{"formula": "gas-phase dissociative ionization e⁻ + Ru(cod)(CO)3 → Ru(CO)3 + cod⁺ + 2 e⁻", "case": "cod: 1,5-cyclooctadiene", "xc": "B2GP-PLYP-D3(BJ)//ωB97X-D3(BJ)", "remark": "not checked against measurements", "thermodynamic threshold energy at 0 K [eV]": 11.26}